Computed values

Formula, Space group, Functional, Remark, Result
tetragonal Rb3Tl2AgO2S, P-4m2, DFT (PBEsol), doubtful, m_h* (harmonic average over directions) 0.644 m_e
rhombohedral BeCd2ZnS4, R3m, DFT (PBEsol), -, m_h* (harmonic average over directions) 0.433 m_e; G_Hill 23.84 GPa; Young's modulus (Voigt–Reuss–Hill average) 64.16 GPa; C11 96.78 GPa; C12 48.43 GPa